NbTaTe2I2 (space group Cm) (gap: G0W0, wavelength: 1064, thickness: 500) was studied in r2SCAN+rVV10 with independent particles and G0W0's gap (remark: on G0W0's gap), where its limiting solar efficiency of a film 500 nm thick equals 26.6 %.